* trigonal FeAsO4 (ferric arsenate) [P3121], element: Li: r²SCAN+U mean binding energy of lithium atoms in the host's interstices 3.20 eV, average open-circuit voltage (OCV) for Li insertion 3.20 V, relative volume change on filling with lithium -2.9 %, lithium atoms accommodated per host formula unit 1, energy above competing phases after full Li insertion 38 meV/atom
* VWO5 [P212121], element: Li: r²SCAN+U mean binding energy of lithium atoms in the host's interstices 2.18 eV, average open-circuit voltage (OCV) for Li insertion 2.18 V, relative volume change on filling with lithium 0.6 %, energy above competing phases after full Li insertion 140 meV/atom